compound, symmetry, case, functional, energy of substitution [eV]
Ca2Au3Zn4Sn, C222, "Pd substituting for Au (8-fold site), 1 in 9", DFT (PBEsol), -0.39